DFT results

| compound | space group | system | theory | remark | result |
|---|---|---|---|---|---|
| Pb6STe5 | No. 164 | copper incorporated on the lead sublattice (site 2 of 3), 1 in 24 | AM05 | doubtful: it includes the strain energy of another functional's geometry | substitution energy 1.95 eV |
| WMn2Si | Fm-3m | - | HISS | doubtful | density of electronic states g(E) within roughly 0.2 eV on either side of the Fermi level 0.034 states/eV per atom |
| PtAu4Ag | No. 36 | neutral silver vacancy defect, 36-atom cell | r2SCAN+SOC | - | density of electronic states g(E) within roughly 0.4 eV on either side of the Fermi level 0.368 states/eV per atom |
| Na5AuBr2Cl2 | No. 12 | - | DFT (PBEsol) | - | electron effective mass m* 0.57 m_e |
| W2B | I4/mcm | Fe substituting for W, 6.25% Fe | r2SCAN meta-GGA | - | density of electronic states g(E) within roughly 0.4 eV on either side of the Fermi level 0.477 states/eV per atom; spin polarization near EF -5.80 %; net magnetic moment of the simulation cell (spin only) 2.135 μ_B; max. atomic spin moment ms 2.463 μ_B |
| Cs2MgCrH6 | P-3m1 | - | HSE06 hybrid DFT | doubtful | calculated maximum bandgap in the neighbourhood of the Fermi energy 2.120 eV |
| PdAg5 | Cmmm | (100) surface, 6.1 Å film | DFT (PBEsol) | - | surface energy σ 1.25 J/m² |
| Pb3S2Se (010) surface | No. 15 | 12.7 Å film | sX-LDA | - | calculated minimum direct band gap 1.354 eV |
| KICl2 (potassium iododichloride) | No. 15 | (001) surface plane, 8.7 Å film | HSE06 hybrid DFT | - | calculated minimum direct band gap 3.773 eV |
| K3PdH5 | P4/mbm | neutral Pd vacancy, 36-atom cell, from the pure elements | HSE06 hybrid DFT | - | formation energy 3.88 eV |
| MgTiCu4In2 | No. 123 | hafnium incorporated on the titanium sublattice, 1 in 4 | HSE06 hybrid DFT | - | density of electronic states g(E) within roughly 0.4 eV on either side of the Fermi level 0.271 states/eV per atom |
| Ag5PO4Te | No. 129 | bismuth incorporated on the tellurium sublattice, 1 in 4 | r2SCAN meta-GGA | - | a 6.952 angstrom; c lattice constant 7.439 angstrom; average bond length at the dopant site (4 nearest neighbors) 2.777 angstrom; per-atom volume change ΔV/V0 -0.279 % |
| CsYMnBr6 (11-20) surface | No. 149 | 10.5 Å film | DFT (PBEsol) | - | E_vac − E_VBM 5.61 eV |
| W4Ni3 (010) surface | No. 8 | 6.6 Å film | DFT (PBEsol) | doubtful: the cell's symmetry or starting geometry may have kept it from a lower structure | surface energy σ 3.01 J/m² |
| TiMn12 | No. 12 | neutral manganese vacancy defect (14-fold site), 26-atom cell, Ti-rich | PET-OMat-S (machine-learned potential) | - | formation energy 2.51 eV |
| Sc3BiTe2 (110) surface | No. 139 | 5.8 Å film | r2SCAN+D3(BJ)-ATM | - | density of electronic states g(E) within roughly 0.2 eV on either side of the Fermi level 0.743 states/eV per atom |